Q: What does rev-vdW-DF2 give for Rh(211) with adsorbed AlCl3 (remark: some starts fell apart, so it may be short-lived)?
A: The nearest surface Rh distance from adsorbate Al is 2.64 Å, the nearest surface Rh distance from adsorbate Cl is 2.39 Å and the length of the longest Al-Cl bond within the adsorbed species is 2.33 Å.

Task: estimate the PBEsol ΔSCF on r2SCAN+rVV10 geometries result for an Al atom (in CH3AlCl; bonded to C and Cl, and to 2 O of the surface) of reacted AlMe2Cl (split into CH3AlCl (on Mo and O) and CH3 (on Mo)) on Mo(110), with half a layer of O in threefold hollows (2×1) (coverage 0.89 per nm²) (remark: not checked against measurements; other products may be lower).
Answer: Al 2p3/2 binding energy shift relative to Al bonded to 2 C and Cl in gas-phase AlMe2Cl, with the work function of the adsorbate-free surface added -1.08 eV

Task: estimate the HISS result for O-vacancy defect near the interface of an amorphous Al2O3 film on amorphous InGa3Zn2O8 (site in the amorphous InGa3Zn2O8 film, 2.8 Å off interface 2, bonds to 3 gallium and 1 zinc) (remark: one site in one model; a lower structure may be missing; the same calculation in HSE06 missed its lab check).
Answer: effective electron correlation energy, U_eff, of the defect in charge state +1 -2.01 eV

Task: estimate the transition-state theory on ωB97M(2)//PBE0-D3(BJ) result for the gas-phase reaction Si(NMe2)3(NiPr2) → SiH(NMe2)3 + iPrN=CMe2 (remark: not checked against measurements).
Answer: log10[k∞(200 °C)/s⁻¹] -21.8, log10[k∞(300 °C)/s⁻¹] -15.7 and log10[k∞(400 °C)/s⁻¹] -11.5

Task: estimate the DD-RSH-CAM result for a Ru dopant on a Cd site (Ru_Cd) in greenockite (CdS) (remark: a charge may not be stable).
Answer: zero-phonon transition energy for electron capture by the q = +2 defect 1.94 eV, reorganisation energy λ for electron capture by a centre of charge +2 0.55 eV, average phonon energy for electron capture in charge state +2 35 meV, lower limit of the Huang-Rhys parameter for electron capture at q = +2 15.4, classical activation energy for non-radiative electron capture by a centre of charge +2 0.90 eV and luminescence band maximum for radiative capture of an electron by the defect with charge +2 1.40 eV

Q: What does ωB97X-D3(BJ) give for gaseous SrCl⁺ (singlet, cation of: strontium monochloride)?
A: The strontium–chlorine distance is 2.454 Å.

Q: What does B3LYP-D4/C-PCM give for the second transition state in the aqueous cleavage of the Si-Cl bond of SiCl(OH)2-Cl by HF2⁻ (3 further explicit waters, etchant at 1 mol/L, associative path; at this point: Si-Cl breaks)?
A: The Si–Cl(leaving group) distance is 2.662 Å and the magnitude of the unstable-mode frequency is 130 cm⁻¹.

Q: What does r2SCAN with a full core hole give for an O atom (neighbours In at 2.09 Å (which has 5 O), In at 2.19 Å (6 O), In at 2.37 Å (6 O), In at 2.45 Å (6 O)) in amorphous In-Ga-Zn oxide (In:Ga:Zn = 5:1:6) (defect-free, quenched sample 3, 1 eV broadening, energy scale calibrated to ZnO's measured peak) (remark: not checked against measurements; a learned potential made the glass)?
A: The peak absorption cross section at the oxygen K edge (1st peak out of 2) is 1.04 Mb and the X-ray absorption cross-section σ at the 2nd of 2 O K-edge peaks is 0.84 Mb.

Task: estimate the scalar-relativistic MP2 result for an isolated pair of neutral Sc and Xe atoms (lowest electronic state found, classical scattering by the repulsive part of the potential, by centre-of-mass energy) (remark: not checked against measurements).
Answer: transport cross-section σtr at E = 100 eV 5.15 Å², transport cross-section σtr at E = 300 eV 3.02 Å², transport cross-section σtr at E = 1000 eV 1.50 Å² and transport cross-section σtr at E = 3000 eV 0.750 Å²

Q: What does RPBE give for sulfur segregated at the Rh(111)∥N-terminated wz-AlN(000-1) coincidence interface (area per solute 0.75 nm², supercell with 4:3 surface cells, rotation angle 30°, in-plane strains in AlN of -0.1% and -0.1%) (remark: not checked against measurements; an idealized interface, with no sites tried inside the AlN)?
A: The E_seg,min (from a bulk Rh substitutional site, negative if bound) is -1.66 eV.

Q: What does rev-vdW-DF2 give for the reaction Ru(C2H5)* → Ru(C2H4)* + H* on Ru(10-11) (remark: the barrier may be too low, as DFT didn't follow the whole path)?
A: The stretched C-H bond length in the TS geometry (bond breaking) is 1.56 Å, the magnitude of the imaginary vibrational wavenumber at the saddle point, slab kept rigid is 816 cm⁻¹, the Bader charge on the adsorbate in the transition state (net) is 0.05 e and the E_ZPE(TS) − E_ZPE(IS) is -0.11 eV.

Q: What does RPBE give for AlLi2Rh (F-43m) (remark: not checked against measurements)?
A: The spin-summed Fermi surface area is 30.7 Å⁻², the Fermi velocity averaged over the Fermi surface is 8.12 ×10⁵ m/s and the density of states at the Fermi level is 0.335 states/(eV atom).

Task: estimate the PBE0-D3(BJ)//ωB97X-D3(BJ) result for the gas-phase dissociation Mo(dmae)2 → Mo(dmae) + dmae (dmae: 2-dimethylaminoethoxo) (remark: not checked against measurements; a ground state's spin is unsure).
Answer: D_0 4.86 eV

Q: What does vdW-DF2 give for HCl adsorbed on θ-TaN(0001), with a full layer of NH in the places of the next N (coverage 1.12 per nm², intact) (remark: not checked against measurements; an idealized termination; at best metastable, as a reacted form is lower in r2SCAN+rVV10)?
A: The adsorption energy (negative if bound) is -0.27 eV.

Task: estimate the r2SCAN meta-GGA result for an O atom (neighbours Zn at 1.93 Å (which has 3 O), Zn at 1.93 Å (4 O), Zn at 1.99 Å (4 O), Zn at 2.27 Å (4 O); 2.51 Å from the defect) at interstitial H (charge 0; as H on metal; nearest metals Zn at 1.7 Å, Zn at 1.9 Å, Ga at 2.9 Å, Zn at 3.6 Å and Ga at 3.7 Å) in amorphous oxide of Ga and Zn in the atomic ratio 1:2 (remark: a learned potential made the glass; the structure isn't a minimum in HSE06; this form is never the stable one in HSE06).
Answer: oxygen-17 isotropic hyperfine coupling (HFC) -31.0 MHz, oxygen-17 principal hyperfine parameter A of smallest magnitude -9.5 MHz, principal value of A(¹⁷O) with the second-largest magnitude -10.1 MHz and largest-magnitude principal value of the ¹⁷O hyperfine tensor -73.3 MHz

Task: estimate the r2SCAN ΔSCF on r2SCAN+rVV10 geometries result for a surface Al atom (bonded to 6 Ni and 3 Al, and to Cl of the adsorbate; 0.1 Å above the adsorbate-free surface's top heavy atom; one of 4 alike) beside intact adsorbed SnCl4 on bare NiAl(110) (coverage 1.08 per nm²) (remark: its lab check passed, but had no case like this; partly dissociated, with a bond stretched by over 18%; its calibration, in a metal, may not carry over; at best metastable, as a reacted form is lower).
Answer: binding energy Eb of the aluminum 2p3/2 level with respect to the Fermi energy after calibration to one experimental line 72.75 eV

Q: What does PW6B95-D3(BJ)//ωB97X-D3(BJ) (ωB97X-V for some structures) give for the gas-phase oxidative addition Ru(PhEt) + HI → RuH(PhEt)I (PhEt: ethylbenzene) (remark: the same calculation in ωB97M-V missed its lab check on activation energies)?
A: The enthalpic barrier at 298 K from infinitely separated reactants along the triplet reaction path is -64.4 kJ/mol.

Task: estimate the r2SCAN+rVV10 result for an Ir adatom on free-standing bicrystalline graphene with a pentagon-heptagon tilt boundary, θ = 21.8° (saddle-point geometry for through-sheet diffusion).
Answer: distance from the sheet's mid-plane 0.17 Å, net Bader charge of Ir 0.78 e, Ir magnetic moment (Hirshfeld) 0.00 μB, total magnetic moment 0 μB, minimum Ir–C separation 1.91 Å and deformation energy of the sheet 11.82 eV

Q: What does HSE06 hybrid DFT give for an N dangling bond (backed by two Si) with added H near the interface of Si3N4 on Si(001) (0.7 Å into the Si from interface 1) (remark: one site in one model; a lower structure may be missing; this method missed its lab check)?
A: The passivation reaction energy ΔEr (products minus reactants, H2 molecules as the atom reservoir, EF at mid-gap of Si) is -1.42 eV.

Task: estimate the harmonic transition-state theory on rev-vdW-DF2 result for the reaction COH* → CO* + H* on Al/Ir-terminated IrAl(110) (remark: this method missed its lab check on barriers; the saddle is mainly another motion than the bond's breaking).
Answer: log10 of the forward rate constant in s⁻¹ at 200 °C 4.9, log10 of the forward rate constant in s⁻¹ at 300 °C 6.4, log10 of the forward rate constant in s⁻¹ at 400 °C 7.4 and lg(k_rev/s⁻¹) at 300 °C, site-normalised, unit coverages -8.7

Task: estimate the ωB97M-V//ωB97X-D3(BJ) result for gaseous SeH(OtBu) (name: (tert-butoxo)hydridoselenium) (remark: the ion is at best metastable).
Answer: energy change of the cation on relaxation from the neutral geometry -0.57 eV

Q: What does r2SCAN on HSE06 geometries give for Ti on Hf's site next to a vacancy of O in monoclinic HfO2 (P21/c) (charge +1, spin 1/2, on the O site with 3 Hf at a mean 2.08 Å, about C1 symmetry, nucleus: Ti with 6 O at 1.96 to 2.28 Å, part of the defect and with the most spin) (remark: transition-metal guests' couplings missed their lab check; much of the isotropic part may be the PAW potential's error; the orbital term is left out, and may be large; in a test radical the isotropic part was over 25% off the all-electron value)?
A: The isotropic HFCC of titanium-47 is -2.39 MHz.

Q: What does r2SCAN ΔSCF on r2SCAN+rVV10 geometries give for a surface Si atom (bonded to 3 N, and to N of the adsorbate; 1.3 Å below the adsorbate-free surface's top heavy atom) beside intact adsorbed ZrCp(NMe2)3 on Si3N4 (amorphous, 4.3 NH2 + 4.3 NH per nm²) (adsorbate coverage of 0.86 per nm²) (remark: its lab check passed, but had no case like this; one small patch, and a learned potential made the glass; the surface is metastable, as it has a lower form; partly dissociated, with a bond stretched by over 18%; a bond of the surface opens)?
A: The Si 2p3/2 BE (vs. E_vac of the adsorbate-free surface, one-point calibration to experiment) is 106.02 eV, the Si 2p3/2 binding energy shift relative to the substrate peak is 0.79 eV, the Si 2p3/2 initial-state shift vs. the substrate line is 0.74 eV and the Si 2p3/2 XPS shift due to final-state effects, measured from the substrate's own peak is 0.05 eV.

Q: What does r2SCAN (VASP) give for Te on P's site at the intrinsic stacking fault on (111) in InP (F-43m) (charge state +1)?
A: The QTAIM charge of Te in the site adjacent to the fault plane is -0.6 e, the minimum Te–In separation for the site nearest the fault plane is 2.868 Å, the distance of the Te atom from its nominal position when occupying the site nearest the fault plane is 0.01 Å, the QTAIM charge of Te at a site remote from the fault is -0.6 e, the shortest Te–In bond length far from the fault is 2.866 Å and the distance of the Te atom from its ideal site in the bulk-like region far from the fault is 0.00 Å.

Q: What does r2SCAN on HSE06 geometries give for interstitial Os (Os_i) in Si (charge 0, spin 1, about Td symmetry, nucleus: Si with 4 Si at 2.32 to 2.35 Å, 4.78 Å from the atom with the most spin, mean of 4 alike)?
A: The net spin within the atom's Voronoi cell is 0.002 electrons.

Task: estimate the HSE06-D3(BJ)//r2SCAN+rVV10 with a ωB97M-V cluster correction result for the etch step (*O)4Si + H2O(g) → (*O)3Si(OH) + *OH (H2O breaking the Si-O back bond) on bare α-quartz SiO2(0001), closed by siloxane bridges (in-plane cell area of 1.44 nm²) (remark: r2SCAN+rVV10 missed its lab check on barriers; a higher saddle may lie on the way).
Answer: intrinsic activation barrier (referenced to the adsorbed reactants) 2.52 eV, transition-state energy relative to the separated reactants 2.34 eV and reverse barrier from an intermediate 0.66 eV

Task: estimate the rev-vdW-DF2 result for Ta(110) with one top-layer Ta atom replaced by Al (remark: this method missed its lab check on pure metals).
Answer: E_sub (Al replacing Ta, solid Al and Ta as references) -0.83 eV and energy of segregation from the corresponding site 4.6 Å deep to this site (negative if favorable) -0.51 eV

Q: What does ωB97M-V//ωB97X-D3(BJ) give for the gas-phase dissociative ionization e⁻ + PCl2(NEt2) → PCl2⁺ + NEt2 + 2 e⁻ (remark: not checked against measurements)?
A: The thermochemical onset at 0 K is 11.61 eV.

Q: What does r2SCAN meta-GGA give for Si substituting for Co at the coincidence interface of Si-terminated CoSi2(111) with Ta-terminated WC-type TaN(0001) (substituting for Co 1.4 Å from the interface plane, one antisite atom per 0.86 nm², matched at 7:12 surface cells, rotated by 10.9°, TaN strained by -2.2% and -2.2%) (remark: not checked against measurements; an idealized interface, with no sites tried inside the TaN)?
A: The energy change on moving the solute from a substitutional site in bulk CoSi2 to the segregation site is 0.28 eV.

Task: estimate the r2SCAN meta-GGA result for a Zn atom (bonded to 4 O at 1.89 to 2.16 Å) in amorphous In-Ga-Zn oxide (In:Ga:Zn = 2:1:1) (defect-free, quenched sample 2) (remark: such values missed their lab check; a learned potential made the glass).
Answer: ⁶⁷Zn C_Q 31.4 MHz and electric-field-gradient (EFG) asymmetry η 0.26

Q: What does B2GP-PLYP-D3(BJ)//ωB97X-D3(BJ) give for gaseous MnO2 (name: manganese dioxide) (remark: not checked against measurements; the double hybrid and the other functionals disagree)?
A: The VDE (anion) is 3.66 eV.

Q: What does r2SCAN + Boltzmann transport with electron-phonon scattering give for C40 VSi2 (P6222) (remark: this method missed its lab check on Hall coefficients for a constant mean free path)?
A: The weak-field ordinary Hall coefficient at 295 K with the magnetic field along the a axis is -3.46 ×10⁻¹⁰ m³/C, the RH (ordinary, B → 0, B ∥ c, T = 295 K, negative if electron-like) is 2.12 ×10⁻¹⁰ m³/C, the directional mean of the ordinary Hall coefficient for ωcτ ≪ 1 at 295 K (RH < 0 for electrons) is -1.60 ×10⁻¹⁰ m³/C and the phonon-limited μH at 295 K (from directional averages) is 3.1 cm² V⁻¹ s⁻¹.